Calculations on Si–N bond cleavage by aqueous HF2⁻ in the silicon nitride cluster model SiF3-NHSi(NH2)3 (3 additional explicit water molecules, 1 M etchant, associative mechanism) with ωB97M-V/C-PCM//B3LYP-D4 (remark: this method missed its lab check) yield a ΔG(separated reactants → reactant complex) at 25 °C of 34.0 kJ/mol, a Gibbs energy of activation Δ‡G for TS1 measured from the isolated reactants (formation of the Si-F bond, 25 °C) of 48.6 kJ/mol, a Gibbs free energy of the first intermediate (adduct) relative to the separated reactants at 25 °C of -25.6 kJ/mol, a G_rel(TS2) at 25 °C (Si–F bond making, isolated reactants = 0) of 5.4 kJ/mol, a ΔG of the second intermediate vs. separated reactants (adduct, 25 °C) of -36.2 kJ/mol and a Gibbs free energy of TS3 (H transfer) relative to the separated reactants at 25 °C of -7.0 kJ/mol.
Calculations on the recoil ejection of GeH2 from the surface of H-terminated Si0.5Ge0.5(100)-(2×1) (one H per dimer atom) after addition of 2.4 HCl per nm² (T = 0 K, supercell area 1.22 nm², outward normal recoil of the whole GeH2 species, with its Ge atom 3.18 Å deeper than the topmost atom and 2 Ge–Si bonds to the surface) with r2SCAN molecular dynamics (remark: not checked against measurements) yield a recoil energy at the ejection threshold of 6.25 eV and a threshold recoil energy as a multiple of the removal energy without relaxation of 1.35.
With HSE06 on r2SCAN geometries, we obtain for an O atom (bonded to 3 In; 3.61 Å from the defect) at an O vacancy with one H 2.6 Å away (charge -1; as H on metal; the missing O was bonded to 3 In; the metals nearest to the vacant site are In at 1.6 Å, In at 2.2 Å, In at 2.5 Å, In at 2.8 Å and Ga at 3.0 Å) in amorphous In-Ga mixed oxide with a molar In-to-Ga ratio of 3:1 (remark: such values missed their lab check; a learned potential made the glass; it may ionize in a larger cell; metals trap two of the electrons, and in HSE06 such forms are almost never as stable as charge +1) a ¹⁷O quadrupolar coupling constant C_Q of 4.73 MHz.
Calculations on an O atom (bonded to 2 In and 3 Zn; 3.66 Å from the defect) at interstitial H (charge -1; as a hydroxyl; nearest metals Zn at 2.5 Å, Zn at 2.5 Å, Zn at 2.6 Å, Zn at 2.7 Å and In at 2.9 Å) in amorphous In-Zn mixed oxide with a molar In-to-Zn ratio of 1:5 with HSE06 on r2SCAN geometries (remark: such values missed their lab check; a learned potential made the glass; it may ionize in a larger cell; metals trap two of the electrons, and in HSE06 such forms are almost never as stable as charge +1; includes a lasting rearrangement of the glass) yield a ¹⁷O quadrupolar coupling constant C_Q of -0.97 MHz.